Computed values

formula	system	theory	remark	result
InGaZnO4 quenched into the amorphous state at 3 K ps⁻¹	O atom (bonded to 1 In, 1 Ga and 1 Zn; to 2 In and 1 Zn without the defect; 1.87 Å from the defect) at interstitial H (charge -1; as a hydroxyl; nearest metals Zn at 2.3 Å, Zn at 2.6 Å, Zn at 2.6 Å, In at 2.7 Å and Zn at 2.9 Å)	LAK on r2SCAN geometries	such values missed their lab check; a learned potential made the glass; metals trap two of the electrons, and in HSE06 such forms are almost never as stable as charge +1; includes a lasting rearrangement of the glass	¹⁷O quadrupolar coupling constant C_Q 2.46 MHz
bare Ru(0001) surface	surface Ru atom (bonded to 9 Ru, and to 2 O of the adsorbate; 0.1 Å above the adsorbate-free surface's top heavy atom) beside reacted O2 (split into 2 × O (on Ru)), surface concentration Γ = 0.99 nm⁻²	PBEsol ΔSCF on r2SCAN+rVV10 geometries	other products may be lower	Ru 3d5/2 binding energy (referenced to the Fermi level, calibrated to one measured line) 280.15 eV; Ru 3d5/2 core-level shift with respect to the substrate line 0.15 eV